{"compound": "low-density a-InGaZnO₄ (ρ = 4.75 g/cm³)", "system": "O atom (neighbours Ga at 1.91 Å (which has 3 O), Zn at 2.12 Å (4 O), In at 2.21 Å (4 O), In at 2.27 Å (5 O); 2.45 Å from the defect) at an O vacancy (charge +1; the missing O was bonded to 2 In and 1 Ga; nearest metals Ga at 1.7 Å, In at 2.0 Å, In at 2.3 Å, Ga at 3.3 Å and Zn at 3.8 Å)", "method": "HSE06 on r2SCAN geometries", "remark": "a learned potential made the glass; this form is never the stable one in HSE06", "s contribution to the local spin moment in the PAW sphere [electrons]": 0.010, "p-orbital spin population in the atom's PAW sphere [electrons]": 0.059}
{"compound": "aqueous cleavage of the Si-O bond of Si(OH)2-O in the ring Si(OH)2O(Si(OH)2O)3 (a cluster model of SiO2) by HF", "system": "3 extra explicit H2O, [etchant] = 1 M, associative pathway", "method": "ωB97M-V/SMD//B3LYP-D4", "remark": "this method missed its lab check", "ΔG(separated reactants → reactant complex) at 25 °C [kJ mol⁻¹]": 9.3, "ΔG_TS1 referenced to the separate reactants (Si–F bond making and H transfer, T = 25 °C) [kJ mol⁻¹]": 53.1, "free-energy difference at 25 °C (first intermediate, an adduct, minus separated reactants) [kJ mol⁻¹]": 11.0, "Gibbs energy ΔG of the 2nd intermediate (addition complex) relative to the infinitely separated reactants at 25 °C [kJ mol⁻¹]": 34.8, "free energy of adduct intermediate IM3 with respect to the isolated reactants at 25 °C [kJ mol⁻¹]": 23.7, "Gibbs free energy change at 25 °C on going from the separated reactants to transition state 4 (breaking of the Si-O bond) [kJ mol⁻¹]": 26.1}
{"compound": "gas-phase ion-pair formation e⁻ + MoCpCl(CO) → MoCpCl⁻ + CO⁺ + e⁻", "method": "B2GP-PLYP-D3(BJ)//ωB97X-D3(BJ)", "remark": "not checked against measurements", "thermochemical threshold at 0 K [eV]": 14.49}
{"compound": "amorphous SiO₂ surface with an OH density of 4.1 nm⁻²", "system": "reaction O-H* + Si(nPr)(OMe)3 → O-Si(nPr)(OMe)2* + MeOH (first ligand exchange), 1.45 nm² simulation cell", "method": "ωB97M-V//r2SCAN+rVV10 with a CCSD(T) cluster correction", "remark": "r2SCAN+rVV10 missed its lab check on barriers; one patch of a glass that a learned potential made", "Ea (relative to the adsorbed state) [eV]": 1.53, "transition state energy with respect to the isolated reactants [eV]": 0.06, "reverse barrier height with respect to the products in their adsorbed state [eV]": 1.52, "overall barrier height, largest energy difference between any state and a later, higher one, counting desorption [eV]": 1.53}
{"compound": "B3 AlAs", "system": "hydrogen replacing arsenic, off-centre H configuration with q = +2, phonon–electron scattering omitted", "method": "PBEsol (partly with r2SCAN force constants) + T-matrix and Boltzmann transport", "remark": "the same calculation in r2SCAN missed its lab check on dopants that give free carriers; the defect's scattering is probably a little low", "critical defect concentration for a 10% drop in κL at 300 K [per cm³]": 2.3e+18, "critical defect concentration for a 50% drop in κL at 300 K [per cm³]": 2.9e+19}
{"compound": "the reaction Al(acac)(CH3)2* → Al(CH3)2* + acac* on Al/Ir-terminated IrAl(110)", "system": "acac: acetylacetonate", "method": "r2SCAN+rVV10//rev-vdW-DF2", "remark": "this method puts whole depositions too far uphill; a bond is so stretched that an adsorbate may be little more than its pieces", "reaction energy for separately adsorbed reactants and products [eV]": 0.70}
{"compound": "the aqueous cleavage of the Si-N bond of SiF3-NHSiH3 (a cluster model of silicon nitride) by H3PO4", "system": "3 further explicit waters, etchant at 1 mol/L, associative path", "method": "ωB97M-V/SMD//B3LYP-D4", "remark": "this method missed its lab check", "ΔE(IM3, adduct) relative to separated reactants [kJ mol⁻¹]": -118.0, "electronic energy of the fourth transition state relative to the separated reactants (Si-N breaks and 3 H transfers) [kJ/mol]": -48.3, "electronic energy change from the isolated reactants to the product complex [kJ mol⁻¹]": -116.5}
{"compound": "gaseous GeH2(py)", "system": "name: dihydrido(pyridine)germanium", "method": "CCSD(T)//ωB97X-D3(BJ)", "remark": "not checked against measurements", "ionisation energy (vertical) [eV]": 7.56, "IP_ad [eV]": 6.81, "E(neutral) − E(anion) with both at the neutral equilibrium geometry [eV]": 0.21, "adiabatic electron affinity [eV]": 0.62, "anion VDE [eV]": 0.77}
{"compound": "amorphous In-Ga-Zn-O (In:Ga:Zn = 5:1:3)", "system": "defect-free quenched configuration #4", "method": "LAK ΔSCF on r2SCAN geometries", "remark": "such values missed their lab check; a learned potential made the glass", "offset of the average oxygen 1s minus indium 3d binding-energy difference from the crystalline In₂O₃ value [eV]": 0.08, "shift of the average ΔBE (O 1s − Ga 2p) from its value in crystalline β-Ga₂O₃ [eV]": -0.42, "offset of the average oxygen 1s minus zinc 2p binding-energy difference from the crystalline ZnO value [eV]": -0.50}
{"compound": "zinc-blende GaP", "space_group": "F-43m", "system": "C on Ga's site, charge +1, no free-carrier scattering, 1e20 defects/cm³", "method": "r2SCAN + T-matrix and Boltzmann transport", "remark": "this method missed its lab check on dopants that give free carriers; the defect's scattering is probably a little low", "κL at 200 K [W/mK]": 83.2, "κL at 400 K [W/mK]": 45.3, "κL at 600 K [W/mK]": 31.0}
{"compound": "BaPtSi", "space_group": "P2₁3, #198", "system": "at the r2SCAN equilibrium geometry", "method": "LAK", "product of bulk resistivity and electron mean free path, ρ₀λ, for constant mean free path [×10⁻¹⁶ Ω m²]": 42.9}
{"compound": "O-deficient Si-doped monoclinic Hf₀.₅Zr₀.₅O₂ (P21/c), 6.25% of cations replaced by Si and 3.12% of O sites vacant without charge compensation", "system": "stress-free, Hf₁₅Zr₁₅Si₂O₆₂ SQS supercell, one configuration", "method": "r2SCAN", "remark": "not checked against measurements", "mean static dielectric constant at fixed strain": 19.5, "mean electronic dielectric constant": 4.96, "smallest principal component of the clamped static dielectric tensor": 16.5, "intermediate principal clamped static permittivity ε^S": 20.1, "largest principal static εr at constant strain": 22.0}
{"compound": "single Cu adatom on W(110) with 0.25 ML Sn substituted into the top layer", "method": "transition-state theory on RPBE with r2SCAN+rVV10's prefactor", "remark": "not checked against measurements; the added element's arrangement is assumed", "per-path rate constant for hopping in the lowest-barrier direction at 25 °C [s⁻¹]": 27, "per-path rate constant for hopping in the lowest-barrier direction at 100 °C [s⁻¹]": 4700, "per-path rate constant for hopping in the lowest-barrier direction at 250 °C [s⁻¹]": 1.7e+06, "per-path rate constant for hopping in the lowest-barrier direction at 400 °C [s⁻¹]": 4.4e+07}
{"compound": "ferroelectric LiNbO3", "space_group": "R3c", "system": "Cr on Li's site", "method": "r2SCAN", "remark": "this charge state isn't settled", "μ_Cr in the PAW sphere at defect charge state q = +1 [μ_B]": 2.44}
{"compound": "zincblende InP", "space_group": "F4̄3m, #216", "system": "gold replacing indium, total magnetic moment 2 μB for q = 0 and 1 μB for q = -1", "method": "DD-r2SCAN + one-dimensional multiphonon theory with HSE06 coupling", "remark": "the spin is unsure; from an extrapolated curve; other routes probably dominate; such values missed their lab check badly, and real capture can be far faster", "σp (direct multiphonon, 300 K, q = -1) [cm²]": 4.2e-17}
{"compound": "free-standing (010) slab of monoclinic (P21/c) Hf₀.₅Zr₀.₅O₂ with 6 cation layers", "system": "alternating Hf/Zr layers, coverage of 3 H₂O per 27 Å² surface cell on each side", "method": "HSE06 on r2SCAN+rVV10 geometries", "remark": "not checked against measurements", "E_form from bulk monoclinic P21/c and free molecular H₂O at 0 K [meV per cation]": -111.0}
{"compound": "a-SiCN:H with 21 at.% H (modeled as Si₄₆N₃₂C₂₆H₂₈)", "system": "one Ar atom, at the bottleneck of one simulation cell, in a ring of 9 Si, 4 C and 5 N atoms, centered 1.34 Å from the nearest atom of the unperturbed glass, shortest contact Ar–H 2.05 Å", "method": "rev-vdW-DF2 on r2SCAN+rVV10 geometries", "remark": "not checked against measurements; the glass is a bond-switching model", "Ea for permeation (highest transition state on the easiest route through the glass vs. the free gas) [eV]": 2.79, "diffusion barrier (highest point on the lowest-barrier path through the glass, relative to the lowest-energy site) [eV]": 2.60}
{"compound": "CCCCC on Si-terminated tetragonal MoSi₂(112)", "method": "optB88-vdW//rev-vdW-DF2", "remark": "the same calculation in rev-vdW-DF2 missed its lab check; the surface itself rearranges", "energy of formation from CH₄(g) and H₂(g) [eV]": 8.40}
{"compound": "sinoite (Si₂N₂O)", "system": "complex of a silicon vacancy and an oxygen-on-nitrogen antisite, charge state +1", "method": "r2SCAN", "remark": "such values missed their lab check; the frozen core may make Si's shifts 10 to 20% too large", "ΔEB(Si 2p) w.r.t. perfect bulk (initial-state approx., 1 atom, 3.4 Å from defect center) [eV]": 1.25}
{"compound": "PtGe", "space_group": "Pnma, #62", "system": "glide by [001] on the (010) slip plane, 1.86 Å gap between the atomic planes sheared past each other, unit cell with b < a < c", "method": "r2SCAN", "remark": "not checked against measurements", "unstable stacking fault energy γ_usf with relaxation only normal to the slip plane [mJ/m²]": 1440, "normalized displacement at the GSFE curve maximum, with atoms relaxed only normal to the fault plane": 0.27, "maximum restoring stress, relaxation along the plane normal only [GPa]": 14.82}
{"compound": "CH₃C(CH₂)CH₃ adspecies on the Al termination of Al₃Ti(110)", "method": "detailed balance with unit sticking on r2SCAN+rVV10//rev-vdW-DF2", "remark": "the same calculation in rev-vdW-DF2 missed its lab check on binding energies", "log10 k_des(200 °C) in s⁻¹": 10.5, "log10 k_des(300 °C) in s⁻¹": 11.3, "log10 k_des(400 °C) in s⁻¹": 11.9}
{"compound": "hydrogen-terminated silicon (100) 2×1 surface with one hydrogen atom on every dimer atom", "system": "ordered monolayer of the alkene C6H12 (Si-H* + R-CH=CH2 → Si-CH2CH2R*, R = butyl), areal density 3.38 nm⁻², 2-molecule supercell", "method": "optB88-vdW on rev-vdW-DF2 geometries", "remark": "this kind of calculation missed its lab check; such changes were mostly too negative", "ΔΦ (vacuum level shift, no band bending) [eV]": -0.70}
{"compound": "surface reaction SiFI_ads → SiF_ads + I_ads on CoSi(100), Co/Si termination", "method": "rev-vdW-DF2", "Si–I distance in the transition state, breaking bond [Å]": 3.56, "abs(ν_imag) at the TS, rigid slab [cm^-1]": 30, "q_Bader(ads) at the TS [e]": -0.03, "change in forward activation energy on including zero-point energy [eV]": -0.01}
{"compound": "TaN", "space_group": "P6̄m2, #187", "system": "vacancies created by randomly removing N atoms, 2.9 defects per 100 lattice sites, i.e. 6% of the N sublattice", "method": "r2SCAN on PBEsol geometries", "DOS at EF [states/(eV atom)]": 0.17}